DFT results

Calculations on the reaction of H$_{3}$PO$_{4}$ with Ge(OH)F$_{2}$–OGe(OH)$_{3}$ (model compound for GeO$_{2}$) that cleaves the Ge–O linkage in aqueous solution (plus 3 explicit H2O, etchant conc. 1 M, proceeding associatively) with PBE0-D3(BJ)/SMD//B3LYP-D4 (remark: this method missed its lab check) yield a ΔG(separated reactants → reactant complex) at 25 °C of -2.9 kJ mol⁻¹, a Gibbs free energy of the first transition state (Ge-O bond formation) relative to the separated reactants at 25 °C of 8.5 kJ mol⁻¹, a relative Gibbs energy of intermediate 1 (adduct, 25 °C, separated reactants = 0) of -12.9 kJ mol⁻¹, a free energy of the second transition state (formation of the Ge–O bond) relative to the isolated reactants at 25 °C of 6.8 kJ mol⁻¹, a Gibbs free energy of the second intermediate (adduct) relative to the separated reactants at 25 °C of -6.2 kJ mol⁻¹ and a ΔG‡ for H transfer via TS3 measured from the separated reactants at 25 °C of 4.6 kJ mol⁻¹. Calculations on the reaction Hf-O + NH3 → Hf-NH2 + H-O of one molecule with one Hf-O bond in amorphous HfO2 (at one 2.04 Å bond picked as typical, with the attacked Hf bonded to 6 O, and the leaving O to 3 Hf at angles of 103° and 140° to the bond) with transition-state theory on r2SCAN+rVV10 (remark: not checked against measurements; a learned potential made the glass; other bonds change too; the search is unsure in glasses with a metal; the attacked bond doesn't fully break; counted from a lower form of the glass; no tunnelling or back reaction) yield a log10(r/s⁻¹) for the per-bond rate r at 400 °C and an equilibrium gas pressure of 1 bar of -15.8 and a log10(r/s⁻¹) for the per-bond rate r at 900 °C and an equilibrium gas pressure of 1 bar of -7.2. With DD-PBE0, we obtain for interstitial hydrogen in amorphous InGaZnO$_{4}$ quenched at 3 K/ps (168-atom supercell, sample 5) (remark: a learned potential made the glass; not checked against measurements) a level depth E$_{C}$ − ε(+1/-1) with each charge at its own most stable site (charge -1 limited to the hydride form) of -0.35 eV and an energy separation E$_{C}$ − E$_{T}$ for the +1/-1 transition between the lowest-energy sites of the two charge states of -0.27 eV. Calculations on the reaction [C6H6N]* + Ru(tmm)(CO)3 → [C6H6N]Ru(tmm)(CO)2* + CO (Ru(tmm)(CO)3 = tricarbonyl(trimethylenemethane)ruthenium) at a full inhibitor layer of aniline (bound by aniline + OH* → C6H6N* + H2O; 4.5 per nm²), less one molecule per cell, on amorphous Al2O3 with 7.2 OH per nm² (1.11 nm² cell) with HSE06-D3(BJ)//r2SCAN+rVV10 (remark: not checked against measurements; an unconfirmed saddle; one patch of a glass that a learned potential made; the slab has a lower form) yield an apparent barrier (transition state vs. separated reactants) of 1.27 eV and an E$_{a}$ from the adsorbed state of 1.81 eV. Calculations on Ru_4 on one layer of hexagonal BN (h-BN) (non-reacted adsorption configuration) with HSE06+D3(BJ)//r2SCAN+rVV10 (remark: the same calculation in r2SCAN+rVV10 missed its lab check; the program warned about an electronic state) yield an energy of the heaped or upright form less the flat-lying form of -0.46 eV. With rev-vdW-DF2, we obtain for the reaction CH3C(C)CH2* → CH3C(C)CH* + H* on Al/Co-terminated CoAl(110) (remark: not checked against measurements) a surface reaction energy ΔE, each adsorbate in its own cell of -0.04 eV. With LAK on r2SCAN geometries, we obtain for GaAs (F-43m) with Se on 3.7% of the As sites (8.1×10²⁰ cm⁻³) (periodic array of neutral dopants, at the undoped r2SCAN lattice, no spin-orbit coupling) (remark: the same calculation in HSE06 missed its lab check) a calculated doping-induced band gap change between the host-like band edges of -0.091 eV. With rev-vdW-DF2, we obtain for BCl$_{2}$ on Ni(111) a net adsorbate charge (Bader partitioning of the electron density) of -0.20 e, a change in work function due to adsorption of one adsorbate per 0.85 nm² of -0.08 eV and a maximum harmonic vibrational wavenumber of the adsorbate of 649 cm-1. With DFT (r2SCAN), we obtain for an O atom (bonded to 3 In at 2.09 to 2.15 Å) in amorphous In-Ga mixed oxide with a molar In-to-Ga ratio of 2:1 (pristine structure from quench run 1) (remark: such values missed their lab check; a learned potential made the glass) a ¹⁷O quadrupolar coupling constant C_Q of 5.03 MHz and a η$_{Q}$ of 0.60. Calculations on a free-standing 1.12 nm thick (110) film of Mo (space group Im-3m) (5 atomic layers, 300 K, current along [1-1-1]) with PBEsol on rescaled r2SCAN geometries (remark: not checked against measurements) yield a ballistic Landauer conductance per width of 20.3 G₀/nm, a conductance per unit cross-section in the ballistic limit of 1.42 ×10¹⁵ S/m², a per-area ballistic conductance ratio (G/A)/(G/A)_bulk of 1.10 and a ratio of electrical conductivity to that of the bulk for a common constant relaxation time of 0.923. Calculations on a surface Rh atom (bonded to 9 Rh, and to F of the adsorbate; level with the adsorbate-free surface's top heavy atom; one of 5 alike) beside reacted SF6 (split into F3S (on Rh) and 3 × F (on Rh)) on pristine Rh(111) (θ = 1.01 nm⁻²) with r2SCAN ΔSCF on r2SCAN+rVV10 geometries (remark: its lab check passed, but had no case like this; other products may be lower) yield a Rh 3d5/2 binding energy (referenced to the Fermi level, calibrated to one measured line) of 306.85 eV, a Rh 3d5/2 binding energy shift relative to the substrate peak of -0.37 eV, a ΔBE_initial(Rh 3d5/2) vs. substrate peak of -0.38 eV and a final-state component of the Rh 3d5/2 CLS (referenced to the substrate line) of 0.01 eV. With r2SCAN-D4//ωB97X-D3(BJ), we obtain for the gas-phase ion-pair formation e⁻ + InH2Cl → InH2⁺ + Cl⁻ + e⁻ (remark: not checked against measurements) an E$_{th}$ (thermochemical, 0 K) of 7.39 eV. Calculations on a Zn atom (bonded to 4 O at 1.92 to 2.01 Å) in a-InGaZnO (In:Ga:Zn = 3:1:1) (pristine structure from quench run 3) with LAK on r2SCAN geometries (remark: such values missed their lab check; a learned potential made the glass; the sign means little, as η is near 1) yield a ⁶⁷Zn quadrupolar coupling constant C_Q of -14.5 MHz. With rev-vdW-DF2, we obtain for C substituting for one Sc atom at a depth of 4.8 Å in Sc-terminated ScSi(010) (axes c < a < b, C relaxes off the site) (remark: this method missed its lab check on pure metals; run without spin, though it may be magnetic; metastable, as the impurity lies lower away from the site) a substitution energy E$_{subst}$ with CH$_{4}$ gas minus 2 H$_{2}$ as the C source and solid Sc as the Sc sink of 5.94 eV. Calculations on an N atom (bonded to 2 C and Ta; one of 5 alike) of intact adsorbed Ta(NMe2)5 on Ru(0001)-p(2×2)-O (θ = 1/4, hcp sites) (θ = 0.99 nm⁻²) with RPBE ΔSCF on r2SCAN+rVV10 geometries (remark: not checked against measurements; the hole is probably overscreened in this small cell) yield a core-level N 1s binding-energy shift (relative to N bonded to 2 C and Ta in gaseous Ta(NMe2)5, 1.44, 1.45 and 2.03 Å from its heavy neighbours, after adding the adsorbate-free surface's work function) of 0.21 eV. Calculations on an O atom (bonded to 4 Zn; 3.84 Å from the defect) at interstitial H (charge +1; as a hydroxyl; nearest metals Zn at 2.4 Å, Zn at 2.4 Å, Zn at 2.4 Å, Zn at 2.5 Å and Zn at 2.5 Å) in amorphous In-Zn mixed oxide with a molar In-to-Zn ratio of 1:5 with LAK on r2SCAN geometries (remark: such values missed their lab check; a learned potential made the glass) yield a ¹⁷O quadrupolar coupling constant C_Q of 2.61 MHz. Calculations on a Si atom (bonded to 1 O at 1.63 Å, 2 C at 1.78 to 1.91 Å and 1 N at 1.79 Å; 1.8 Å from the defect's centre; 0.8 Å into the 4H-SiC from the interface) at a C dangling bond (backed by three Si) (charge -1; 0.7 Å into the 4H-SiC from the interface) in a stack of model of the nitrided SiO$_{2}$–4H-SiC(11$\bar{2}$0) interface with r2SCAN ΔSCF on HSE06 geometries (remark: atoms' shifts narrowly missed their lab check; one small model of the interface; the frozen core made Si's shifts 12% too large in test molecules) yield a ΔBE(Si 2p) vs. the interior average of defect-free 4H-SiC of -0.17 eV. With LDA on r2SCAN+rVV10 geometries, we obtain for a SrIrO$_{3}$/t-BaTiO$_{3}$ (P4mm)/SrIrO$_{3}$ (001) junction with IrO$_{2}$-terminated electrodes at zero bias (short circuit) (thickness 17 cation planes, terminated by BaO, SrIrO$_{3}$ in the cubic perovskite structure strained to match the ferroelectric, abrupt junctions, single-domain state) (remark: the same calculation in r2SCAN+rVV10 missed its lab check; a band edge is near the Fermi level in r2SCAN+rVV10, so carriers may spill into the film; includes any change in the interface's bonding) an electron barrier change ΔΦ$_{n}$ upon polarization switching (away from the electrode minus toward it) of 0.69 eV. Calculations on CsCl-type IrGa (space group Pm-3m) with r2SCAN + Boltzmann transport with electron-phonon scattering (remark: this method missed its lab check) yield a phonon contribution to the electrical resistivity at 295 K of 10.7 micro-ohm cm and an electron mean free path at 295 K, ρλ/ρ$_{ph}$ of 17.4 nm. With LAK on r2SCAN geometries, we obtain for an In atom (bonded to 5 O at 2.06 to 2.34 Å) in amorphous In-Zn mixed oxide with a molar In-to-Zn ratio of 5:1 (pristine structure from quench run 2) (remark: such values missed their lab check, which had only other elements; a learned potential made the glass; the sign means little, as η is near 1) an indium-115 quadrupolar coupling C_Q of -220 MHz. With ωB97X-D3(BJ), we obtain for the protonolysis reaction Zn(C$_{2}$H$_{5}$)$_{2}$ + CH$_{3}$CH(CH$_{3}$)OH → Zn(CH$_{3}$CH(CH$_{3}$)O)(C$_{2}$H$_{5}$) + C$_{2}$H$_{6}$ in the gas phase a r(Zn–O) for the bond formed in the first product of 1.78 Å, a Mayer bond order of the first product's new zinc–oxygen bond of 0.89, a Hirshfeld charge of Zn in the first product of 0.53 e, a H-C bond length in the second product (bond formed by the reaction) of 1.10 Å and a Mayer bond order of the new H-C bond in the second product of 0.98. Calculations on a coherent periodic TiO$_{2}$/ZrO$_{2}$ multilayer in the anatase structure with (001)-oriented layers (bilayer period of 3 + 1 cation planes, mechanically free, symmetry C2) with HSE06 on r2SCAN+rVV10 geometries (remark: not checked against measurements; its symmetry isn't settled) yield a calculated energy gap of 3.71 eV. With r2SCAN+rVV10, we obtain for a shorted capacitor of tetragonal (P4mm) KNbO3 (001) between TiN(001) electrodes (17 cation planes thick, ending in NbO2, rock-salt TiN strained to fit the film, abrupt single-domain model, at the interface that the polarization points away from) (remark: not checked against measurements; the electrode is strained by up to 6.0%) an areal density of contacts between oxygen in the film and titanium in the electrode of 12.7 per nm², a smallest interatomic separation between film-side O and electrode-side Ti of 2.11 Å, an interatomic distance averaged over O(film)···Ti(electrode) contacts of 2.11 Å, an areal density of contacts between niobium in the film and nitrogen in the electrode of 6.3 per nm², a smallest interatomic separation between film-side Nb and electrode-side N of 2.27 Å and an interatomic distance averaged over Nb(film)···N(electrode) contacts of 2.27 Å. Calculations on Sc-doped zinc-blende AlN (20.8% of cations replaced) (0 GPa, Al$_{38}$Sc$_{10}$N$_{48}$ quasirandom supercell, single configuration) with r2SCAN+rVV10 yield a volume/cation of 22.31 Å³. With rev-vdW-DF2, we obtain for the reaction Ta(CH3)F4* → TaF4* + CH3* on Al-terminated Al3Ta(110) a Ta-C bond length in the transition state (breaking bond) of 3.23 Å, a transition-state imaginary-mode wavenumber with immobile slab atoms, sign dropped of 17 cm-1, a q$_{Bader}$(ads) at the TS of -2.27 e and a ZPE(TS) − ZPE(reactant state) of -0.01 eV. Calculations on SiHBr adsorbed on W(110) with rev-vdW-DF2 (remark: this method missed its lab check) yield a formation energy relative to SiH$_{4}$(g), HBr(g) and H$_{2}$(g) of -2.87 eV. With HSE06 (partly with r2SCAN force constants) + T-matrix and Boltzmann transport, we obtain for a rhodium-for-silicon substitution (RhSi) in 4H-SiC (space group P6$_{3}$mc, No. 186) (4H structure, h site of the Si sublattice, defect charge +1, 1 × 10^20 defects per cm³, scattering by free carriers omitted, mean over directions) (remark: the same calculation in r2SCAN missed its lab check on dopants that give free carriers; the defect's scattering is probably a little low; from a small supercell, whose images affect the defect strongly) a κ$_{L}$ reduction at room temperature of 62 % and an additional thermal resistivity at room temperature of 3.4 m K/kW. Calculations on AlMe3 adsorbed on Ge(100)-(2×1), with one Cl on each dimer atom (coverage 0.78 per nm², intact) with RPA@PBEsol//r2SCAN+rVV10 (remark: not checked against measurements; counts from the monomer, though the vapour can be largely dimers; at best metastable, as a reacted form is lower in r2SCAN+rVV10) yield an adsorption energy E$_{ads}$ (negative = exothermic) of -0.28 eV. With DFT-LDA, we obtain for wurtzite AlN alloyed with Ca and Si at 16.7% and 16.7% of the cation sites, respectively (film orientation (0001), 0% biaxial strain, Al$_{32}$Ca$_{8}$Si$_{8}$N$_{48}$ simulation cell, one quasi-random structure) (remark: not checked against measurements) a low-frequency dielectric constant for E ⊥ c, clamped cell of 9.47 and a static dielectric constant along c at fixed strain of 11.08. Calculations on Ga-O bond scission in Ga(OH)$_{2}$(H$_{2}$O)-OSi(OH)$_{3}$ (Ga silicate cluster model) by aqueous HF in the presence of H$_{3}$O⁺ (3 additional explicit water molecules, 1 M preassociated etchant, incoming ligand binds to the metal first) with ωB97M-V/SMD//B3LYP-D4 (remark: this method missed its lab check; the change with temperature is unreliable; the metal has fewer neighbors than in many solids, so may react far more easily than its film; the metal may hold too few waters; ωB97M-V's barriers on metals are below measured ones; forms with a further bridge, which can be much lower, were left out) yield a maximum Gibbs energy rise from the reactants or any minimum to a later transition state at 80 °C of 40.0 kJ mol⁻¹ and a log₁₀(k$_{TST}$/s⁻¹) per bond (80 °C, [preassociated etchant] = 1 M) of 6.9. Calculations on the reaction HfCl4 → HfCl3* + Cl* at a full inhibitor layer of butylphosphonic acid (bound by BuPO3H2 + OH* → PC4H10O3* + H2O; 5.6 per nm²) on Cu$_{2}$O(100) slab with 5.6 bridge-bonded OH per nm² (native Cu oxide model) (1.43 nm² of surface per supercell) with rev-vdW-DF2//r2SCAN+rVV10 (remark: not checked against measurements; a surface atom is drawn up, over an unknown barrier; from a constrained structure, not a true saddle) yield an apparent barrier (transition state vs. separated reactants) of 5.91 eV, an E$_{a}$ from the adsorbed state of 6.18 eV and a ΔE‡ shift of the TS level by the inhibitor (inhibited − uninhibited, best site on each) of 6.72 eV. Calculations on Pbcn-phase HfO$_{2}$ with Al substituting 6.25% of the cations, compensated by O vacancies at 1.56% of O sites (epitaxially strained to the (001) plane of the polar phase at -2% biaxial strain, in its own lowest-energy orientation, single Hf$_{30}$Al$_{2}$O$_{63}$ SQS) with HSE06 on r2SCAN+rVV10 geometries (remark: not checked against measurements) yield a calculated energy gap (counting any defect levels) of 5.57 eV.